MS2 run on LaH2F [P6/mmm], uniaxial strain ∥ [11-20]: +2% finished: energy difference ΔE with respect to the unstrained lattice = 2.019 meV atom⁻¹, axial stress under uniaxial loading (tensile positive) = 1.990 GPa
r²SCAN run on SnSi7 [Pmm2], on the lattice of GeSi7 finished: θD from elastic constants = 531.8 K
GGA-PBEsol run on Zn4SnSiO8 [C2/m] finished: ΔHf = -1.79 eV per atom
MACE-MPA-0 (machine-learned potential) run on sodium lithium bismuth oxide (NaLi6BiO6) [R-3m] finished: ΔHf = -1.77 eV per atom
PET-OMat-S (machine-learned potential) run on MgCdS2 [R3m], +1% biaxial strain in the (0001) plane finished: energy difference ΔE with respect to the unstrained lattice = 1.554 meV atom⁻¹, mean in-plane stress σ∥ (positive = tensile) = 0.969 GPa
GGA-PBE run on Ag2Cu3InSn2 [Pm], +1% uniaxial strain along [010] finished: unit-cell edge length a = 5.136 angstrom, b = 4.440 angstrom, lattice parameter c = 6.732 angstrom, crystal density = 8.357 g/cm^3, mean NN distance = 2.710 angstrom, minimum first-shell coordination distance d_min of Sn = 2.728 angstrom
B3LYP run on caesium antimonide (Cs3Sb) [Fm-3m], 2 GPa finished: calculated VBM–CBM gap = 2.29 eV; vs measured: Cs3Sb (phase not stated) at ambient pressure: band gap = 1.6 eV (direct)
GGA-PBE run on MgPbB4C4 [P2/m] finished: ΔHf = 0.07 eV per atom
MACE-MPA-0 (machine-learned potential) run on LaC6 [P63/mmc] (remark: without LO-TO splitting) finished: highest phonon wavenumber at q = 0 (without LO–TO splitting) = 1174 1/cm
SevenNet-l3i5 (machine-learned potential) run on Au2S3 [Fdd2] finished: volume per atom = 22.2 Å^3/atom
vdW-DF-C09 run on Mn-Ir-Pt compound Mn6IrPt [P-6m2], +0.5% (0001) biaxial strain finished: density of states at the Fermi energy = 0.770 states/eV per atom
GGA-PBE run on Sn2GeS3 [P-3m1] finished: lowest q = 0 optical phonon frequency ν_opt (minus sign if imaginary) = -84.41 1/cm
GGA-PBE run on Al3NPAs [P3m1] finished: volume per atom = 18.0 Å^3/atom
PET-OMat-S (machine-learned potential) run on CdSc2Te4 [I-4], -1.5% uniaxial strain along [001] finished: volume per atom = 37.9 Å^3/atom
rigid-ion Morse (force field) run on ordered Sn0.25Si0.75O2 [C2] finished: volume per atom = 14.8 Å^3/atom
GGA-PBE run on Zr2CN [P4/mmm], +1.5% (100) biaxial strain finished: lowest q = 0 optical phonon frequency ν_opt (minus sign if imaginary) = 199.8 1/cm
MACE-MPA-0 (machine-learned potential) run on HfNbO4 [P21] (remark: without LO-TO splitting) finished: highest phonon wavenumber at q = 0 (without LO–TO splitting) = 633 1/cm
HSE06@PBE run on In5AlN6 [R3], -3.6% biaxial strain in the (0001) plane finished: calculated VBM–CBM gap = 1.06 eV
GGA-PBE run on InGaPSb [Pmm2], -2.4% biaxial strain in the (001) plane, other dimensions held finished: energy difference ΔE with respect to the unstrained lattice = 12.54 meV atom⁻¹, mean in-plane stress σ∥ (positive = tensile) = -3.071 GPa
GGA-PBEsol run on RuTiSi4 [R-3m], on the lattice of RuCoSi4 finished: density of states within about 0.2 eV of the Fermi energy = 0.502 states/eV per atom
rigid-ion Morse (force field) run on ZrSi2O6 [C222], (100)-plane biaxial strain: -4.5%, cell clamped out of plane finished: energy difference ΔE with respect to the unstrained lattice = 46.35 meV atom⁻¹, mean in-plane stress σ∥ (positive = tensile) = -9.068 GPa
rVV10 run on AsP3 [Cm] (remark: without LO-TO splitting) finished: highest phonon wavenumber at q = 0 (without LO–TO splitting) = 428 1/cm
GGA-PBE run on titanium niobium carbide (TiNbC2) [P4/mmm] finished: ΔHf = -0.79 eV per atom
GGA-PBEsol run on Pd-Au-Sn compound Pd5AuSn2 [Amm2] finished: crystal density = 12.49 g/cm^3, mean NN distance = 2.783 angstrom, unit-cell edge length a = 4.627 angstrom, b = 5.729 angstrom, lattice parameter c = 9.698 angstrom, Pd-site bond length averaged over the 12 nearest neighbours = 2.833 angstrom